compound & symmetry & case & functional & remark & electron effective mass [electron masses] \\
\hline
potassium bismuth zirconium oxide KBiZr$_2$O$_6$ & No. 12 & - & PBEsol+U & - & 1.23 \\
Zn5S3Se2 & R3m & - & GGA-PBEsol & - & 0.14 \\
BaSrTi2O6 & P4/mmm & +1.5% biaxial strain in the (001) plane & LDA & - & 0.55 \\
ordered Ga$_{1.5}$Al$_{0.5}$O$_3$ & No. 8 & uniaxial [010] strain of -3.6%, laterally clamped & GGA-PBE & - & 0.28 \\
vacancy-ordered double perovskite TiCs$_2$Cl$_6$ & - & 2 GPa & TPSS & - & 2.46 \\
gallium aluminum nitride GaAl$_2$N$_3$ & No. 156 & biaxially strained by +1.5% in the (10$\bar{1}$0) plane & PBE+D3(BJ) & - & 0.24 \\
ordered WS$_{0.25}$Se$_{1.75}$ & No. 6 & +1.2% [010]/[001] shear strain & GFN1-xTB (tight binding) & doubtful & 0.58 \\
ordered LiTa$_{0.5}$Nb$_{0.5}$O$_3$ & No. 5 & biaxially strained by -1.5% in the (001) plane & GGA-PBE & - & 1.68 \\
ordered In$_{0.25}$Ga$_{0.75}$Se$_{0.75}$S$_{0.25}$ & No. 156 & biaxially strained by +1% in the (0001) plane & PBE+D3(BJ) & - & 0.11 \\
Ga$_6$NP$_5$ & No. 21 & biaxially strained by -1.2% in the (001) plane & PW91 & doubtful & 0.11 \\
ilmenite-type TiNiO$_3$ & - & +2.4% axial strain in the [1$\bar{1}$00] direction & GGA-PBE & doubtful & 2.55 \\
γ-AlLiO$_2$ & - & biaxially strained by +0.5% in the (001) plane & GGA-PBE & - & 0.47 \\
magnesium tin tantalum oxide MgSnTa$_2$O$_8$ & No. 38 & biaxially strained by +0.5% in the (010) plane & r²SCAN & - & 1.10 \\
ordered Ba$_{0.5}$Sr$_{0.5}$ZrO$_3$ & No. 63 & biaxially strained by +0.8% in the (001) plane & r²SCAN & - & 0.61 \\
As4Se3S3 & - & sheet, +1% uniaxial strain along a shortest lattice vector & GGA-PBEsol & - & 0.89 \\
barium lanthanum niobium oxide Ba$_2$LaNbO$_6$ & No. 12 & biaxially strained by +0.75% in the (010) plane & AM05 & - & 0.75 \\
MgScGaO4 & R3m & -0.8% biaxial strain in the (0001) plane & GGA-PBEsol & - & 0.41 \\
ordered MoS$_{1.25}$Se$_{0.75}$ & No. 8 & biaxially strained by -1.2% in the (100) plane & GFN1-xTB (tight binding) & doubtful: it relaxed to a cell whose proportions differ from the given one's by over 8% & 0.97 \\
Rb3Sb2Cl9 & P321 & - & GGA-PBEsol & - & 0.89 \\
ordered KTa$_{0.5}$Nb$_{0.5}$O$_3$ & No. 99 & +0.75% axial strain in the [100] direction & GGA-PBE & doubtful & 0.42 \\
MoSeTe & No. 186 & 8 GPa & rev-vdW-DF2 & - & 0.41 \\
lithium bismuth oxide Li$_3$BiO$_4$ & No. 31 & - & BLYP & - & 0.58 \\
ordered Hf$_{1.5}$Zr$_{1.5}$N$_2$O$_3$ & No. 8 & - & TPSS & - & 1.06 \\
Y2InN3 & I4/mmm & - & GGA-PBEsol & doubtful & 0.25 \\